First-principles data

Formula  Space group  System  Method  Result
wurtsalt ZnZrN2  -  temperature: 300, grain: 20, mass of: N, mass: 4.0  Boltzmann equation in r²SCAN, with N's mass set to 4  direction-averaged κ_L (20 nm grains, 300 K, r²SCAN phonon BTE, one element's mass changed) 4.63 W m⁻¹ K⁻¹
Sc6Se5S  C2/m  -  DFT-r2SCAN  modulus of rigidity 51 GPa; Young modulus 128 GPa
V5Ga2C3  R-3m  -  DFT-r2SCAN  volumetric mass density 6.38 g/cm^3; E_hull (compound itself excluded from the hull) -1 meV/atom; atomization energy per atom 5.78 eV per atom; DOS at the Fermi level 0.51 per eV per atom
TiFe6Ga6  Immm  -  DFT-r2SCAN  max. atomic moment 2.50 μB; spontaneous magnetization 0.90 T; modulus of the electron spin polarization P(E_F) 37 %; energy gain of the FM state over the most stable alternative spin configuration 24 meV per magnetic atom